ωB97X-D3(BJ) gives the post-reactive complex for MoH3Cl2 + AlH3 → MoH4Cl + AlH2Cl (ligand exchange, gas phase) (2S+1 = 2) a H-Al Mayer bond order (additional bond between the two reactants) of 0.36, a total Hirshfeld charge on the first reactant's atoms of -0.13 e and a net spin population on the first reactant's atoms of 0.97.